We ran vdW-DF2 on V substituting for Si in orthorhombic SiSe2 (space group Ibam) (1 in 12) and found that its total spin magnetic moment of the cell is 1 μB and its maximum local spin moment is 1.054 μB.

We ran r2SCAN50 on a neutral Mo-on-Te antisite defect (site 1 of 3) in ordered MoS1.25Te0.75 (space group Pm, monoclinic) (periodic cell with 24 atoms) and found that its total spin magnetic moment of the cell is 2 μB.

When Re incorporated on the Ca sublattice in lime (calcia) (1 of 16 replaced) is calculated with LDA, the total spin magnetic moment of the cell is 1 μB and the maximum local spin moment is 0.795 μB.

When Si incorporated on the Al sublattice (site 6 of 6) in Al6GaP2As5 (space group R3m, rhombohedral) (1 of 18 replaced) is calculated with r2SCAN+D3(BJ)-ATM (remark: doubtful), the total spin magnetic moment of the cell is 0.375 μB and the maximum local spin moment is 0.066 μB.